Calculated properties

Q: What does PBEsol give for Pd(Co) (next to 4 Si and 4 V) in Co3V2Si4 (space group P-3m1) (Pd doping level: 8.33%)?
A: The mean density of states in a window of roughly ±0.4 eV centred on EF is 0.529 states/eV per atom.

Task: estimate the PBE result for ordered PdTe0.75S1.25 (space group R3).
Answer: formation energy -0.21 eV/atom

Q: What does PBE give for a Ga4PAs2Sb(010) slab (space group Cm) (4.1 Å thick layer)?
A: The computed minimum direct band gap is 1.664 eV.

Q: What does MACE-MPA-0 (machine-learned potential) give for Pb4C3Ge (space group P-43m)?
A: The cell volume per atom is 22.1 Å3/atom.